Computed values

When a v_Sn⁰ center (site 2 of 2) in Sn4PtSe10 (P-3m1, #164) (45 atoms/cell) is calculated with r²SCANh+SOC (remark: doubtful: the cell's symmetry or starting geometry may have kept it from a lower structure), the theoretical energy of the lowest unoccupied state relative to the highest occupied state is 0.112 eV. When an Ir_Pt center in HfPtSi (Pnma, #62) (site fraction 1/8) is calculated with HSE, the theoretical energy of the lowest unoccupied state relative to the highest occupied state is 0.000 eV. When a Ra_Ba center (site 1 of 3) in Ba5Sb4 (P21/c, #14) (site fraction 1/20) is calculated with GGA-PBEsol, the theoretical energy of the lowest unoccupied state relative to the highest occupied state is 0.200 eV and the theoretical largest eigenvalue gap in the neighborhood of the Fermi level is 0.201 eV. When a S_P center (site 3 of 3) in In7P6As (Imm2, #44) (site fraction 1/12) is calculated with BEEF-vdW, the theoretical energy of the lowest unoccupied state relative to the highest occupied state is 0.000 eV. When In5GaAs4Sb2 (Pmm2, #25) is calculated with HSE, the theoretical energy of the lowest unoccupied state relative to the highest occupied state is 0.070 eV. When a Ga_Sn center in ZrSnS2Se2 (P-1, #2) (site fraction 1/4) is calculated with HSE06+D3(BJ), the theoretical energy of the lowest unoccupied state relative to the highest occupied state is 0.000 eV. When Cl substituting for S in stannite Cu2ZnGeS4 (I-42m) (3.12% Cl) is calculated with GGA-PBEsol (remark: doubtful: the moment doesn't fit the electron count, so bands are partly filled on this k-mesh), the theoretical energy of the lowest unoccupied state relative to the highest occupied state is 0.000 eV. When a Ga_Cu center in stannite Cu2HgGeS4 (site fraction 1/10) is calculated with r²SCAN, the theoretical energy of the lowest unoccupied state relative to the highest occupied state is 0.000 eV. We ran SOGGA11 on a Zn_Ga center (next to 1 As and 3 Sb) in In4Ga2As3Sb3 (P1, #1) (site fraction 1/6) and found that its theoretical energy of the lowest unoccupied state relative to the highest occupied state is 0.000 eV. We ran r²SCAN on a S_F center in Fr2NaRhF6 (Fm-3m, #225) (site fraction 1/18) and found that its theoretical energy of the lowest unoccupied state relative to the highest occupied state is 0.000 eV. When a v_B⁰ center in dolomite-type CaB2SnO6 (40 atoms/cell) is calculated with HSE, the theoretical energy of the lowest unoccupied state relative to the highest occupied state is 2.435 eV, the M_tot per cell is 3 μ_B and the highest spin moment of any atom is 0.839 μ_B. When BaTaRhO6 (P312, #149) is calculated with HISS, the theoretical energy of the lowest unoccupied state relative to the highest occupied state is 1.846 eV and the highest spin moment of any atom is 1.193 μ_B. When CuSiO3 (copper(II) metasilicate) (Pmma, #51) is calculated with M05 (remark: not the ground state), the theoretical energy of the lowest unoccupied state relative to the highest occupied state is 4.191 eV and the highest spin moment of any atom is 0.719 μ_B. When a neutral Zn-on-Ir antisite in YIrZn4 (F-43m) (24-atom cell) is calculated with vdW-DF-cx, the theoretical energy of the lowest unoccupied state relative to the highest occupied state is 0.000 eV. When a v_O⁰ center in Sr2OsO6 (P-3, #147) (27 atoms/cell) is calculated with HSE, the theoretical energy of the lowest unoccupied state relative to the highest occupied state is 0.752 eV, the M_tot per cell is 2 μ_B and the highest spin moment of any atom is 0.624 μ_B. When a v_Bi⁰ center in BiGaO3 (P-1, #2) (30 atoms/cell) is calculated with DD-RSH-CAM, the theoretical energy of the lowest unoccupied state relative to the highest occupied state is 4.127 eV, the M_tot per cell is 3 μ_B and the highest spin moment of any atom is 0.874 μ_B. When a Tl_Y⁰ center in MgYHgTl (F-43m, #216) (32 atoms/cell) is calculated with r²SCAN, the theoretical energy of the lowest unoccupied state relative to the highest occupied state is 0.000 eV. When a v_P⁰ center (next to 2 Al and 2 In) in In2Al3P2As3 (Cm, #8) (30 atoms/cell) is calculated with HSE, the theoretical energy of the lowest unoccupied state relative to the highest occupied state is 0.000 eV. We ran LAK on W9TlSi17 (C2, #5) and found that its theoretical energy of the lowest unoccupied state relative to the highest occupied state is 0.000 eV. When a Rh_Ni center in wolframite-type nickel(II) molybdate (site fraction 1/4) is calculated with BLYP (remark: not the ground state), the theoretical energy of the lowest unoccupied state relative to the highest occupied state is 0.000 eV. When a v_In⁰ center (next to 2 P and 2 Sb) in In2PSb (Ima2, #46) (32 atoms/cell) is calculated with GGA-PBEsol, the theoretical energy of the lowest unoccupied state relative to the highest occupied state is 0.000 eV. When an Ir_Ga center in 2H β-gallium monoselenide (site fraction 1/16) is calculated with LDA, the theoretical energy of the lowest unoccupied state relative to the highest occupied state is 0.000 eV. When LiAlSi (F-43m) is calculated with WC, the theoretical energy of the lowest unoccupied state relative to the highest occupied state is 0.037 eV. We ran WC on an O_i⁰ center in Si7CGe6 (R3, #146) (28 atoms/cell) and found that its theoretical energy of the lowest unoccupied state relative to the highest occupied state is 0.519 eV.